DFT results

Q: What does scalar-relativistic PBE0 give for an isolated pair of neutral In and Sb atoms (lowest electronic state found, classical scattering by the repulsive part of the potential, by centre-of-mass energy) (remark: not checked against measurements)?
A: The momentum-transport cross section for collisions at 100 eV is 5.44 Å², the momentum-transport cross section for collisions at 300 eV is 3.59 Å², the momentum-transport cross section for collisions at 1000 eV is 2.05 Å² and the momentum-transport cross section for collisions at 3000 eV is 1.11 Å².

Q: What does scalar-relativistic CCSD(T) give for a free pair of neutral sodium and iridium atoms (lowest electronic state found, classical scattering by the repulsive part of the potential, by centre-of-mass energy) (remark: not checked against measurements)?
A: The momentum-transport cross section for collisions at 100 eV is 3.62 Å², the momentum-transport cross section for collisions at 300 eV is 2.21 Å² and the momentum-transport cross section for collisions at 1000 eV is 1.13 Å².

Q: What does scalar-relativistic LDA give for an isolated pair of neutral Mo and Ir atoms (lowest electronic state found, classical scattering by the repulsive part of the potential, by centre-of-mass energy) (remark: not checked against measurements)?
A: The momentum-transport cross section for collisions at 100 eV is 4.75 Å², the momentum-transport cross section for collisions at 300 eV is 3.27 Å², the momentum-transport cross section for collisions at 1000 eV is 1.96 Å² and the momentum-transport cross section for collisions at 3000 eV is 1.10 Å².

Task: estimate the scalar-relativistic CCSD(T) result for a free pair of neutral beryllium and vanadium atoms (lowest electronic state found, classical scattering by the repulsive part of the potential, by centre-of-mass energy) (remark: not checked against measurements; less sure, as one determinant describes the pair poorly).
Answer: momentum-transport cross section for collisions at 100 eV 1.73 Å², momentum-transport cross section for collisions at 300 eV 0.898 Å², momentum-transport cross section for collisions at 1000 eV 0.362 Å² and momentum-transport cross section for collisions at 3000 eV 0.138 Å²